When a Si vacancy with added 3 H near the interface of SiO2 on 4H-SiC(11-20) (2.3 Å into the 4H-SiC from interface 1) is calculated with HISS (remark: one site in one model; shallow levels aren't counted), the stable charge with the Fermi level at the VBM of 4H-SiC is 0.00 e and the stable charge with the Fermi level at the CBM of 4H-SiC is -1 e.